Crystal, Case, Functional, Remark, Core-level Hf 4f7/2 binding-energy shift (relative to the substrate's own line) [eV], Initial-state part of the Hf 4f7/2 shift (relative to the substrate's own line) [eV], Final-state (screening) part of the Hf 4f7/2 shift (relative to the substrate's own line) [eV]
bare m-HfO2(-111) surface, "surface Hf atom (bonded to 5 O, and to F of the adsorbate; 1.0 Å below the adsorbate-free surface's top heavy atom) beside reacted NF3 (split into NO (with O from the slab, with no bond to the surface) and 3 × F (on Hf)), coverage 0.76 per nm²", r²SCAN ΔSCF on r²SCAN+rVV10 geometries, "its lab check passed, but had no case like this; other products may be lower; less sure for a transition metal in a compound", 0.52, 0.34, 0.18